DFT results

[r²SCAN] ZrGa₂NiN₄ (R3̄m): maximum local magnetic moment = 1.55 μ_B, μ0M = 0.00 T, magnetic energy difference ΔE = E_other − EFM (lowest-energy other order) = -4 meV per magnetic atom
[r2SCAN+U+rVV10] Fe₃BiO₆ (R3̄): maximum local magnetic moment = 3.97 μ_B, μ0M = 0.00 T, magnetic energy difference ΔE = E_other − EFM (lowest-energy other order) = -161 meV per magnetic atom
[r²SCAN] ordered Ba₀.₇₅Sr₀.₂₅LaV₂O₆ (P4/mmm): maximum local magnetic moment = 1.19 μ_B, μ0M = 0.00 T, magnetic energy difference ΔE = E_other − EFM (lowest-energy other order) = -31 meV per magnetic atom
[r²SCAN] ZrMnO₃ (R3c): maximum local magnetic moment = 4.09 μ_B, μ0M = 0.00 T, magnetic energy difference ΔE = E_other − EFM (lowest-energy other order) = -48 meV per magnetic atom